DFT results

| compound | symmetry | system | method | remark | result |
|---|---|---|---|---|---|
| tetragonal In2PdCoZr2Mg2 | P-4m2, #115 | - | WC | - | density of states within about 0.2 eV of the Fermi energy 0.411 states/eV per atom |
| tetragonal AlZnCo2Cu2Ti2 | P-4m2, #115 | - | PBEsol | - | density of states within about 0.2 eV of the Fermi energy 0.910 states/eV per atom; Hill shear modulus 61.36 GPa; E_Hill 164.5 GPa; elastic tensor component C11 280.6 GPa; elastic tensor component C12 83.00 GPa; elastic tensor component C13 152.8 GPa |
| B2 InPd | - | -3% biaxial strain in the (111) plane | WC | - | density of states within about 0.2 eV of the Fermi energy 0.348 states/eV per atom; ⟨vF⟩ 10.21 10⁵ m/s |
| monoclinic Fe2YLaCGe2 | Cm, #8 | - | SCAN+rVV10 | - | density of states within about 0.2 eV of the Fermi energy 0.487 states/eV per atom |
| tetragonal SnAuAg2 | P4/mmm, #123 | - | rVV10 | - | density of states within about 0.2 eV of the Fermi energy 0.314 states/eV per atom; ⟨vF⟩ 11.15 10⁵ m/s |
| trigonal Hf3C2N | P-3m1, #164 | - | HSE06 | - | density of states within about 0.2 eV of the Fermi energy 0.127 states/eV per atom; Hill shear modulus 204.1 GPa; E_Hill 484.6 GPa; elastic tensor component C11 532.0 GPa; elastic tensor component C12 124.7 GPa; elastic tensor component C13 122.5 GPa |
| PdTe | Fm-3m | +1.5% biaxial strain in the (001) plane | PBEsol | - | density of states within about 0.2 eV of the Fermi energy 0.627 states/eV per atom; ⟨vF⟩ 9.333 10⁵ m/s; strain energy 6.974 meV atom⁻¹; average in-plane normal stress (+ tensile, − compressive) 3.451 GPa |
| tetragonal Zn2CoY3 | P4/mmm, #123 | - | PBEsol+SOC | doubtful | density of states within about 0.2 eV of the Fermi energy 0.798 states/eV per atom |
| trigonal CoIrLaO6 | P312, #149 | at 2 GPa | optB88-vdW | - | density of states within about 0.2 eV of the Fermi energy 0.521 states/eV per atom; spin polarisation near the Fermi level 8.82 %; largest local spin magnetic moment μ_spin 0.940 μ_B |
| SrAu4Sb2 | R-3m | - | BEEF-vdW | - | density of states within about 0.2 eV of the Fermi energy 0.228 states/eV per atom |
| ScHfAu4Si2 | Amm2 | on the lattice of ScHfPt4Si2 | PBEsol | - | density of states within about 0.2 eV of the Fermi energy 0.318 states/eV per atom; Hill shear modulus 65.43 GPa; E_Hill 179.4 GPa; Poisson's ratio (Voigt–Reuss–Hill average) 0.371; longitudinal wave speed cL in a polycrystal 4.743 km/s; S-wave velocity of the polycrystalline material 2.150 km/s |
| trigonal Sn3S3Se2Te | P3m1, #156 | +1.6% biaxial strain in the (0001) plane | rev-vdW-DF2 | doubtful: the average over energy may be far from the value at the Fermi level itself, and can even change the other way | density of states within about 0.2 eV of the Fermi energy 0.178 states/eV per atom |
| MnFe4Co2Pd | I4/mmm | - | PBEsol | - | density of states within about 0.2 eV of the Fermi energy 0.848 states/eV per atom; spin polarisation near the Fermi level -31.83 %; largest local spin magnetic moment μ_spin 2.709 μ_B; orbital part of the moment on the most strongly magnetic element 0.056 μ_B; Hill shear modulus 78.52 GPa; E_Hill 208.4 GPa |
| tetragonal ZnNiY2 | P4/mmm, #123 | - | HISS | - | density of states within about 0.2 eV of the Fermi energy 0.530 states/eV per atom; ⟨vF⟩ 5.102 10⁵ m/s; Hill shear modulus 33.02 GPa; E_Hill 86.23 GPa; elastic tensor component C11 126.8 GPa; elastic tensor component C12 49.37 GPa |
| SrMgAg2In2 | P-3m1 | - | MS1 | - | density of states within about 0.2 eV of the Fermi energy 0.393 states/eV per atom |
| tetragonal Cu2Al2Rh | P4/m, #83 | -0.5% biaxial strain in the (001) plane | LDA (VWN) | - | density of states within about 0.2 eV of the Fermi energy 0.409 states/eV per atom |
| hexagonal In2PdLu6 | P-62m, #189 | - | WC | - | density of states within about 0.2 eV of the Fermi energy 1.283 states/eV per atom |
| orthorhombic Ti3SiO | Cmcm, #63 | - | rVV10 | - | density of states within about 0.2 eV of the Fermi energy 0.447 states/eV per atom |
| monoclinic RuCo4Cu3 | Cm, #8 | - | r²SCAN | - | density of states within about 0.2 eV of the Fermi energy 0.676 states/eV per atom; spin polarisation near the Fermi level -42.35 %; largest local spin magnetic moment μ_spin 1.968 μ_B |
| tetragonal In5Pd4Mn | P4/mmm, #123 | - | PBEsol | - | density of states within about 0.2 eV of the Fermi energy 0.397 states/eV per atom; spin polarisation near the Fermi level -15.24 %; largest local spin magnetic moment μ_spin 3.190 μ_B; magnetocrystalline anisotropy energy (positive for an easy axis) 0.025 meV atom⁻¹; volumetric magnetocrystalline anisotropy Kmc (positive for easy axis, negative for easy plane) 0.231 MJ/m³; orbital part of the moment on the most strongly magnetic element 0.024 μ_B |
| trigonal BiPbAu | P3m1, #156 | -1% biaxial strain in the (0001) plane | PBEsol | - | density of states within about 0.2 eV of the Fermi energy 0.478 states/eV per atom; ⟨vF⟩ 9.721 10⁵ m/s; average in-plane normal stress (+ tensile, − compressive) -0.213 GPa |
| tetragonal ordered Ta0.4Nb0.6 | I4/mmm, #139 | - | HSE06 | - | density of states within about 0.2 eV of the Fermi energy 1.158 states/eV per atom; Hill shear modulus 45.71 GPa; E_Hill 126.9 GPa; elastic tensor component C11 271.3 GPa; elastic tensor component C12 152.4 GPa; elastic tensor component C13 146.7 GPa |
| CaLaIrZn | Amm2 | - | HSEsol+SOC | - | density of states within about 0.2 eV of the Fermi energy 0.534 states/eV per atom; ⟨vF⟩ 3.939 10⁵ m/s |
| tetragonal Pt5TiP | P4/mmm, #123 | +3% biaxial strain in the (001) plane | WC | - | density of states within about 0.2 eV of the Fermi energy 0.685 states/eV per atom |
| cubic Sn2Ir | Fm-3m, #225 | -0.8% biaxial strain in the (001) plane | LAK | - | density of states within about 0.2 eV of the Fermi energy 0.372 states/eV per atom; ⟨vF⟩ 8.511 10⁵ m/s |
| trigonal SnAl2Rh2 | P-3m1, #164 | - | HSE06 | - | density of states within about 0.2 eV of the Fermi energy 0.332 states/eV per atom; Hill shear modulus 67.74 GPa; E_Hill 178.1 GPa; elastic tensor component C11 264.5 GPa; elastic tensor component C12 106.9 GPa; elastic tensor component C13 108.7 GPa |
| Sc2PdAg | Fm-3m | - | AM05 | - | density of states within about 0.2 eV of the Fermi energy 0.826 states/eV per atom; ⟨vF⟩ 4.567 10⁵ m/s |
| tetragonal Hf5Se4 | I4/m, #87 | - | vdW-DF2 | doubtful | density of states within about 0.2 eV of the Fermi energy 0.469 states/eV per atom |
| orthorhombic VSe3 | Cmcm, #63 | at 1 GPa | MS-B86bl | - | density of states within about 0.2 eV of the Fermi energy 0.386 states/eV per atom |
| tetragonal Fe3B2 | P4/mbm, #127 | at 6 GPa | PBEsol+SOC | - | density of states within about 0.2 eV of the Fermi energy 0.816 states/eV per atom; largest local spin magnetic moment μ_spin 1.744 μ_B; maximum absolute site-resolved orbital moment m_orb 0.044 μ_B |
| VHf2TaSi4 | Pmmm | at 6 GPa | revTPSS | - | density of states within about 0.2 eV of the Fermi energy 0.472 states/eV per atom |
| monoclinic Cu3AsS3Se | Cm, #8 | -1.5% biaxial strain in the (010) plane | PBEsol | - | density of states within about 0.2 eV of the Fermi energy 0.219 states/eV per atom; strain energy 3.680 meV atom⁻¹; average in-plane normal stress (+ tensile, − compressive) -2.010 GPa |